PET-OMAD-S (machine-learned potential) predicts that ordered Hf0.5Zr0.5 (space group C2/m) has a formation energy of 0.00 eV atom⁻¹.
DFT-PBEsol predicts that a sheet of As3SbSe3Te3 has a formation energy of -0.04 eV atom⁻¹.
DFT-PBEsol gives ordered Ge0.5Sn0.5O2 (space group C2) a formation energy of -1.51 eV atom⁻¹.
When Bi2Te2Se (R-3m) is measured, the formation enthalpy is -112 kJ/mol. PBE+D3(BJ) predicts that tetradymite-type Bi2Te2Se (space group R-3m) has a formation energy of -0.30 eV atom⁻¹.